DFT results

[RPBE at r2SCAN's lattice] ferroelectric orthorhombic HfO2, H interstitial next to substitutional Y on the Hf site, charge state -2, C1 symmetry: mean distance from H to 2 Hf neighbours (for the defect's H, 96-site cell, one k-point) = 2.023 Å